First-principles data

Within r²SCAN, from the elastic constants, calcium beryllium nitride (CaBe2N2) (No. 139) is found to have a longitudinal sound velocity v_l (polycrystalline average) of 9.14 km s⁻¹, a v_t (polycrystal) of 5.16 km s⁻¹ and an elastic Debye temperature of 772 K.